Q: What does HSE06 hybrid DFT give for the (100) surface of Pt4Ni3Sn (I4/mmm) (d_slab = 9.7 Å)?
A: The calculated band gap is 0.00 eV.

Task: estimate the optPBE-vdW result for a sheet of TaS2.
Answer: density of states within about 0.4 eV of the Fermi level 0.466 states/eV per atom

Task: estimate the DFT-LDA result for a neutral Au vacancy (V_{Au}) in Rb4AuICl2 (P2/m) (32-atom cell, chemical potentials of the pure elements) (remark: doubtful: it includes the strain energy of another functional's geometry).
Answer: defect formation energy 0.28 eV

Task: estimate the OFR2 result for InGaAl6As6BiSb (Cm) (remark: doubtful: it includes the strain energy of another functional's geometry).
Answer: energy of mixing from In2Al6As6BiSb and Ga2Al6As6BiSb in the Cm structure -0.885 meV/atom

Task: estimate the HSE06 hybrid DFT result for Cd replacing Zn (Cd_{Zn}) in Ag2ZnSnTe4 (I-42m) (1 out of 4) (remark: doubtful: it includes the strain energy of another functional's geometry).
Answer: substitution energy -0.01 eV

Task: estimate the r2SCAN+rVV10 result for Cu replacing Ni (Cu_{Ni}) in Ru3Ni (P-6m2) (1 out of 9).
Answer: density of states within about 0.4 eV of the Fermi level 0.939 states/eV per atom

Task: estimate the HSE06 hybrid DFT result for Sn replacing Ge (Sn_{Ge}) (7-fold site) in ZrNi2Ge3 (I4/mmm) (1 out of 12).
Answer: density of states within about 0.4 eV of the Fermi level 0.268 states/eV per atom

Q: What does r2SCAN meta-GGA give for Sr3Ga2O6 (I4/mmm)?
A: The hole mass (harmonic mean over directions) is 1.120 m_e.

Task: estimate the DFT (PBEsol) result for the (001) surface of Ra2AuO3 (Immm) (d_slab = 20.1 Å).
Answer: density of states within about 0.2 eV of the Fermi level 0.070 states/eV per atom

Q: What does r2SCAN meta-GGA give for Si replacing As (Si_{As}) (site 2 of 5) in InAl5As5Sb (Pm) (1 out of 20)?
A: The lattice constant a is 5.839 Å, the lattice constant b is 4.092 Å, the lattice constant c is 12.40 Å, the mean distance from the doped site to its 4 nearest neighbours is 2.489 Å and the change in volume per atom is -0.100 %.

Q: What does WC give for the (110) surface of Ta4Rh5In (P4/mmm) (d_slab = 4.1 Å)?
A: The work function is 4.09 eV.

Task: estimate the optPBE-vdW result for Fe replacing Se (Fe_{Se}) (site 1 of 2) in epsilon-indium(II) selenide (doped with 25% iron) (remark: doubtful: the moment doesn't fit the electron count, so bands are partly filled on this k-mesh).
Answer: net spin moment of the cell 1.776 μB and largest spin moment on one atom 2.048 μB

Task: estimate the r2SCAN meta-GGA result for Au5Ag (Amm2).
Answer: lattice constant a 4.835 Å, lattice constant b 2.879 Å and lattice constant c 15.10 Å

Q: What does DFT (PBEsol) give for the (11-20) surface of RaRhF6 (R-3m) (d_slab = 3.8 Å)?
A: The net moment is 0.12 μB per atom.

Task: estimate the r2SCAN meta-GGA result for the (001) surface of Hf2Ir (I4/mmm) (15.6 Å film).
Answer: mean distance to the nearest neighbour 2.780 Å, distance between the film's outermost nuclei 13.74 Å and shortest distance between two atoms 2.676 Å

Q: What does r2SCAN meta-GGA give for a 2D form of NbWSSe3 (Pmn21) (1-layer) (remark: doubtful)?
A: The work function is 5.63 eV.

Q: What does r2SCAN meta-GGA give for Cl replacing S (Cl_{S}) (next to 1 Cu, 1 Hf and 2 Sc) in ScCuHfS4 (Imma) (1 out of 16)?
A: The calculated widest gap near the Fermi level is 0.309 eV and the calculated gap between filled and empty levels is 0.000 eV.

Task: estimate the r2SCAN meta-GGA result for Co2PdNiGe8 (C2).
Answer: energy of formation -0.08 eV per atom

Q: What does HSE06+D3(BJ) give for Hf3PtS4Se4 (Cm)?
A: The calculated widest gap near the Fermi level is 1.275 eV and the calculated gap between filled and empty levels is 1.275 eV.

Q: What does HSE06 hybrid DFT give for a sheet of MnAsSe4 (C2/m) (2 layers)?
A: The density of states within about 0.2 eV of the Fermi level is 0.246 states/eV per atom, the spin polarisation near the Fermi level is -2.59 % and the largest spin moment on one atom is 3.628 μB.

Q: What does HSE06 hybrid DFT give for the (100) surface of Sc2Pd2Sn (P4/mbm) (3.7 Å film) (remark: doubtful: it includes the strain energy of another functional's geometry)?
A: The surface energy is 1.37 J/m².

Q: What does TM give for rhombohedral elemental bismuth (remark: doubtful)?
A: The density of states within about 0.4 eV of the Fermi level is 0.188 states/eV per atom.

Task: estimate the HSE06 hybrid DFT result for the (010) surface of Al3BNP3 (Cm) (d_slab = 5.2 Å).
Answer: calculated smallest direct gap 0.888 eV

Q: What does DFT (PBEsol) give for Cr substituting for Li (3-fold site) in Li2O (Pnma) (1 in 32)?
A: The net spin moment of the cell is 5 μB and the largest spin moment on one atom is 3.518 μB.

Q: What does BEEF-vdW give for the (11-20) surface of CsLiTlBi (R3m) (9.8 Å film) (remark: doubtful: it includes the strain energy of another functional's geometry)?
A: The surface energy is 0.29 J/m².

Task: estimate the mBEEF result for a neutral Mn vacancy (V_{Mn}) in Cs3MnH5 (I4/mcm) (36 atoms per supercell).
Answer: net spin moment of the cell 13 μB and largest spin moment on one atom 4.333 μB

Q: What does r2SCAN meta-GGA give for the (100) surface of AgCu9 (C2/m) (d_slab = 4.0 Å)?
A: The work function is 4.29 eV.

Q: What does MACE-MPA-0 (machine-learned potential) give for Y4Ga2Sn3Ge (Cm)?
A: The energy of formation is -0.64 eV per atom.

Task: estimate the rev-vdW-DF2 result for ordered WS1.5Te0.5 (R3m).
Answer: bulk modulus 55 GPa

Task: estimate the PET-OMat-S (machine-learned potential) result for ordered Hf0.2Ti0.8C (C2/m).
Answer: energy of formation -0.86 eV per atom

Q: What does HSE06 hybrid DFT give for Co5Ni2Al5 (C2) (remark: doubtful: the cells may be in different spin or electronic states, so their differences needn't come from the stated change)?
A: The density of states within about 0.4 eV of the Fermi level is 0.271 states/eV per atom, the spin polarisation near the Fermi level is -36.02 % and the largest spin moment on one atom is 1.971 μB.

Task: estimate the r2SCAN meta-GGA result for Zn replacing Al (Zn_{Al}) (next to 8 Al, 1 Mo, 1 Ti and 2 W) in TiWMoAl9 (Fmm2) (1 out of 27).
Answer: lattice constant a 5.356 Å, lattice constant b 8.353 Å, lattice constant c 16.09 Å, mean distance from the doped site to its 12 nearest neighbours 2.766 Å and change in volume per atom -0.234 %